Calculations on Ta<sub>16</sub>RhBa<sub>7</sub>O<sub>48</sub> [P-31m] with PBEsol yield a formation energy of -2.9 eV per atom.

Calculations on the Heusler Pd<sub>2</sub>MgSb (210) surface with r2SCAN+rVV10 yield a work function of 4.4 eV.

With r2SCAN, we obtain for Fe7Ga [I4/mmm] a total magnetic moment per atom of 2.2 μ_B/atom.

Calculations on ScBiO<sub>3</sub> [R3c] with HSE06 yield a calculated E<sub>g</sub> (direct) of 4.49 eV, a calculated fundamental gap including spin–orbit effects of 4.07 eV, a crystal density of 7.20 g/cm^3 and a signed distance to the hull of all other phases (positive above) of 37 meV per atom.